DFT results

HSE06 + transition-state theory with a kT/h prefactor predicts that a normal Si–Si bond in the vicinity of the Si₀.₇₅Ge₀.₂₅(001)/SiO₂ interface (Si₀.₇₅Ge₀.₂₅ at the in-plane lattice constant of Si) (1.6 Å into the Si0.75Ge0.25 from interface 1, total charge 0, reaction: among the atoms of Si-Si + H2O, a step that breaks Si-Si and O-H and forms Si-O, Si-H and Si-O) (remark: one path at one site in one model; a more direct path may be much lower; not checked against measurements) has a log10 of the ZPE-corrected forward rate constant in s⁻¹ at 125 °C of -17.0, a log10 of the ZPE-corrected forward rate constant in s⁻¹ at 400 °C of -4.6, a log10 of the ZPE-corrected reverse rate constant in s⁻¹ at 125 °C of -14.5 and a log10 of the ZPE-corrected reverse rate constant in s⁻¹ at 400 °C of -3.1.